DFT results

GeBiSbTe4 (R3m), isolated sheet, N = 2 layers by optB88-vdW → cleaving energy 0.45 J m⁻²
ordered SnS1.5Se0.5 (Pm), isolated sheet, 1 ML by PET-OMat-S+D3(BJ) (machine-learned potential) → cleaving energy 0.32 J m⁻²
TiCdCl6 (C2), isolated sheet, N = 2 layers by PET-MAD-S 1.6+D3(BJ) (machine-learned potential) → cleaving energy 0.21 J m⁻²
ordered GaSe0.5S0.5 (R3m), isolated sheet, 1 ML by PET-OMat-S+D3(BJ) (machine-learned potential) → cleaving energy 0.30 J m⁻²
3R-NbS2 (R3m), isolated sheet, 1 ML by PBE+D3(BJ) → cleaving energy 0.55 J m⁻²
BiI3 (P-31m), isolated sheet, 1 ML by PET-MAD-S 1.6+D3(BJ) (machine-learned potential) → cleaving energy 0.18 J m⁻²
SnZrS4 (P2/m), isolated sheet, N = 3 layers by PBE+D3(BJ) → cleaving energy 0.38 J m⁻²
tetragonal SnO, isolated sheet, 1 ML by PBE+D3(BJ) → cleaving energy 0.55 J m⁻²
Janus SnSSe, isolated sheet, 1 ML by PET-MAD-S 1.6+D3(BJ) (machine-learned potential) → cleaving energy 0.30 J m⁻²
VOClBr (Imm2), sheet, 3 layers by vdW-DF-C09 → cleaving energy 0.41 J m⁻²
SbVC2 (R3m), sheet, 4 layers by PBE+D3(BJ) → cleaving energy 0.48 J m⁻²
GeBiSbSe4 (R3m), isolated sheet, N = 2 layers by DFT (LDA) → cleaving energy 0.40 J m⁻²
mackinawite (FeS) (P4/nmm), isolated sheet, N = 3 layers by rVV10 (remark: doubtful) → cleaving energy 0.51 J m⁻²
MoW2S4Se2 (Cm), isolated sheet, 1 ML by PBE+D3(BJ) → cleaving energy 0.56 J m⁻²
VAsBr (P3m1), isolated sheet, N = 2 layers by PBE+D3(BJ) → cleaving energy 0.70 J m⁻²
BiSbSe3 (R3m), isolated sheet, N = 2 layers by MACE-MPA-0+D3(BJ) (machine-learned potential) → cleaving energy 0.36 J m⁻²